Sr2AlGeP in P21/m by r2SCAN and r2SCAN+rVV10 → ε(0) 19.6
rubidium sodium cobalt oxide (Rb₂Na₄Co₂O₅) in No. 136 by r2SCAN+U and HSE06 → ε(0) 12.3
barium nitride hydride in No. 166 by r2SCAN → ε(0) 75.3
LaPS₄ in No. 142 by r2SCAN and r2SCAN+rVV10 → ε(0) 9.5
bismuth indium selenide (BiInSe₃) in No. 160 by r2SCAN and r2SCAN+rVV10 → ε(0) 38.7
tetragonal YOF in P4/nmm by r2SCAN → ε(0) 13.6
La₂CoGeO₆ in No. 14 by r2SCAN+U and HSE06 → ε(0) 22.8
magnesium manganese selenide (Mg₆MnSe₈) in No. 225 by r2SCAN and HSE06 → ε(0) 15.4
yttrium dititanate in No. 12 by r2SCAN → ε(0) 14.5
Ba₅SeS₄ in No. 71 by r2SCAN and r2SCAN+rVV10 → ε(0) 12.6
LiMoP₂O₇ in No. 4 by r2SCAN+U and HSE06 → ε(0) 5.7
copper indium aluminum selenide (Cu₂InAlSe₄) in No. 82 by r2SCAN → ε(0) 11.0
CaPO₃F·2H₂O in No. 2 by r2SCAN and r2SCAN+rVV10 → ε(0) 5.7
potassium tin oxide (K₂SnO₂) in No. 19 by r2SCAN → ε(0) 8.4
MnTa₃(PO₄)₆ in No. 1 by r2SCAN+U and HSE06 → ε(0) 9.4
SrMn2(PO4)2 in P-1 by r2SCAN+U and HSE06 → ε(0) 9.1
potassium chromate in No. 62 by r2SCAN → ε(0) 7.1 [observed: static permittivity = 7.3 (298 K, at 60 MHz)]
CsSmS2 in R-3m by r2SCAN and r2SCAN+rVV10 → ε(0) 12.2
yttrium gallium sulfide (Y₃GaS₆) in No. 36 by r2SCAN → ε(0) 12.8
Zr2FePdSb2 in I-42d by r2SCAN → ε(0) 29.1
barium indate in No. 121 by r2SCAN → ε(0) 16.2
AgBSe2 in I-42d by r2SCAN → ε(0) 10.3
Sr₈PtSi₂O₁₄ in No. 5 by r2SCAN → ε(0) 15.9
HfV2O7 in Pa-3 by r2SCAN → ε(0) 14.4
thorium selenite in No. 14 by r2SCAN → ε(0) 11.0
Ge₃O₄ in No. 135 by r2SCAN → ε(0) 14.5
strontium hexahydroxocuprate(II) in No. 14 by r2SCAN and HSE06 → ε(0) 11.2
BiScO4 in Cmmm by r2SCAN → ε(0) 16.9
barium copper fluoride (BaCu₂F₆) in No. 11 by r2SCAN and HSE06 → ε(0) 7.3
beta-barium metaphosphate by r2SCAN → ε(0) 7.7
chromium uranium oxide (Cr₂UO₆) in No. 162 by r2SCAN+U and HSE06 → ε(0) 14.8
bismuth ruthenium oxide (BiRuO₄) in No. 63 by r2SCAN and PBEsol+U → ε(0) 74.3